First-principles data

Ba$_{4}$SbAsO [Cmcm] | r²SCAN+rVV10 | 5p-projected electron count per Ba site in the occupied bands 5.9 | occupied Ba 5p band center relative to the valence band maximum -13.26 eV | 5s-projected electron count per Sb site in the occupied bands 1.8 | occupied Sb 5s band center relative to the valence band maximum -7.74 eV | 5p-projected electron count per Sb site in the occupied bands 4.9 | occupied Sb 5p band center relative to the valence band maximum -0.94 eV
lutetium plutonium nitride Lu4PuN5 [No. 139] | r²SCAN | 5f-projected electron count per Pu site in the occupied bands 5.1 | barycentre of the filled part of the Pu 5f band referenced to the Fermi energy -0.98 eV | 2p-projected electron count per N site in the occupied bands 4.1 | barycentre of the filled part of the N 2p band referenced to the Fermi energy -3.24 eV
Y4PdPt5 [C2/m] | r²SCAN | 4d-projected electron count per Y site in the occupied bands 1.9 | barycentre of the filled part of the Y 4d band referenced to the Fermi energy -2.91 eV | 4d-projected electron count per Pd site in the occupied bands 9.3 | barycentre of the filled part of the Pd 4d band referenced to the Fermi energy -2.90 eV | 5d-projected electron count per Pt site in the occupied bands 9.0 | barycentre of the filled part of the Pt 5d band referenced to the Fermi energy -3.31 eV
C12H14I6N2 [P-1] | r²SCAN+rVV10 | 5p-projected electron count per I site in the occupied bands 5.2 | occupied I 5p band center relative to the valence band maximum -1.42 eV
YZnAl$_{3}$ [I4mm] | r²SCAN | 4d-projected electron count per Y site in the occupied bands 2.3 | barycentre of the filled part of the Y 4d band referenced to the Fermi energy -2.58 eV | 3d-projected electron count per Zn site in the occupied bands 9.9 | barycentre of the filled part of the Zn 3d band referenced to the Fermi energy -8.34 eV | 3p-projected electron count per Al site in the occupied bands 2.4 | barycentre of the filled part of the Al 3p band referenced to the Fermi energy -3.85 eV
Sc8Ni2Pt [C2/m] | r²SCAN | 3d-projected electron count per Sc site in the occupied bands 1.9 | barycentre of the filled part of the Sc 3d band referenced to the Fermi energy -1.38 eV | 3d-projected electron count per Ni site in the occupied bands 8.8 | barycentre of the filled part of the Ni 3d band referenced to the Fermi energy -2.09 eV | 5d-projected electron count per Pt site in the occupied bands 8.9 | barycentre of the filled part of the Pt 5d band referenced to the Fermi energy -4.01 eV
Pr$_{3}$Si$_{2}$ [P4/mbm] | r²SCAN | 5d-projected electron count per Pr site in the occupied bands 2.2 | barycentre of the filled part of the Pr 5d band referenced to the Fermi energy -1.46 eV | 3p-projected electron count per Si site in the occupied bands 3.0 | barycentre of the filled part of the Si 3p band referenced to the Fermi energy -2.05 eV
ScMg2Au6 [C2/c] | r²SCAN | 3d-projected electron count per Sc site in the occupied bands 1.9 | barycentre of the filled part of the Sc 3d band referenced to the Fermi energy -2.85 eV | 5d-projected electron count per Au site in the occupied bands 9.7 | barycentre of the filled part of the Au 5d band referenced to the Fermi energy -4.91 eV